Simulation summary

Calculations on Bi2 La4 P1 S1 in Imma, orthorhombic with r2SCAN+rVV10 yield a wavelength of the dip in reflectivity of 610 nm and a reflectivity at the dip of 30 %.

Calculations on Ca1 O4 Rh2 in Fd-3m, cubic with DFT-r2SCAN yield a m*_DOS (electrons) of 3.5 m_0, an effective conduction band density of states (300 K) of 1.6e+20 cm⁻³, a CB1–CB2 separation of 0.00 eV, an effective mass of holes of 3.2 m_0, a hole density-of-states effective mass of 7.1 m_0 and an effective density of states in the valence band at 300 K of 4.7e+20 cm⁻³.